Task: estimate the r2SCAN ΔSCF result for the N_O-Zn_Cu associate in cuprite (copper(I) oxide) (charge 0, atom: Zn with 1 N at 1.83 Å and 1 O at 1.86 Å, part of the defect) (remark: such values missed their lab check, which had only other elements).
Answer: initial-state Zn 2p binding-energy shift with respect to the Zn_Cu defect with charge +1 -0.68 eV